First-principles data

1. Pd15CdSi8 (Cm): SCAN density of states within about 0.4 eV of the Fermi level 0.226 states/eV per atom
2. Sn2Si3CGe4 (Cm), (010) surface, 3.9 Å film: HSEsol calculated smallest direct gap 1.217 eV